Simulation summary

| compound | case | theory | remark | result |
|---|---|---|---|---|
| Al-doped SiGe (F-43m, 7.3×10²⁰ cm⁻³, 3.12% of Si sites substituted) | ordered alloy, periodic dopants in charge state q = 0, undoped lattice parameters from r2SCAN, w/o SOC | HSE06 on r2SCAN geometries | not checked against measurements | number of free holes per dopant 1; computed band gap of the undoped host 1.091 eV |
| oxygen vacancy in amorphous gallium–zinc oxide (Ga:Zn atomic ratio 5:1) | 174-atom cell, configuration 8 | HSE06 (relaxed in HSE06) + transition-state theory with r2SCAN prefactors | a learned potential made the glass; not checked against measurements | log10 of the defect's diffusivity in cm²/s (charge +2, at 100 °C) -26.6; log10 of the defect's diffusivity in cm²/s (charge +2, at 200 °C) -21.3; log10 of the defect's diffusivity in cm²/s (charge +2, at 300 °C) -17.8; log10 of the defect's diffusivity in cm²/s (charge +2, at 400 °C) -15.3 |
| low-density a-InGaZnO4 model with ρ = 5.24 g·cm⁻³ | Zn atom (bonded to 4 O; 3.19 Å from the defect) at interstitial H (charge -1; as H on metal; nearest metals In at 1.8 Å, In at 2.8 Å, Ga at 3.0 Å, Zn at 3.2 Å and In at 3.3 Å) | DFT (r2SCAN) | not checked against measurements; a learned potential made the glass; usually not the lowest form at this charge; includes a lasting rearrangement of the glass; without the cell's charged background, about 0.2 eV higher per unit of positive charge; with the core hole its sign may differ | initial-state Zn 1s binding-energy shift (relative to its element's mean in the defect-free film) 0.15 eV; initial-state Zn 1s binding-energy shift (relative to the same atom without the defect) 0.11 eV |
| C2H6 adsorbed on TiN(111), with a full layer of O in the places of the next N | coverage 1.08 per nm², intact | r2SCAN+rVV10 | an idealized termination | net Bader charge on the adsorbate 0.00 e; work function change on adsorption -0.03 eV |